crystal  space group  method  remark  top zone-centre optical mode [cm-1]
BaLaFeO4  I4mm  r2SCAN+U  has imaginary modes; without LO-TO splitting  564
Ta2V2C3  C2/m  DFT-r2SCAN  without LO-TO splitting  732
MgFeV(P2O7)2  P1  r2SCAN+U  without LO-TO splitting  1247
SrInAlTe4  P4/nbm  r2SCAN+rVV10  without LO-TO splitting  324
Ba3PdAl10O20  C2/m  DFT-r2SCAN  without LO-TO splitting  938
LiTaSiO5  C2/c  DFT-r2SCAN  has imaginary modes; without LO-TO splitting  1058
lanthanum dioxymonocyanamide  P63/mmc  DFT-r2SCAN  without LO-TO splitting  2189
BaYFe2O5  P4/mmm  r2SCAN+U  has imaginary modes; without LO-TO splitting  534
SrBe2N2  I4/mcm  DFT-r2SCAN  without LO-TO splitting  1045
Bi5Ga3Cl12  R-3c  r2SCAN+rVV10  without LO-TO splitting  383
SrZnMnF6  P312  r2SCAN+U  without LO-TO splitting  436
Ba3SnSb2O9  P-3m1  DFT-r2SCAN  has imaginary modes; without LO-TO splitting  541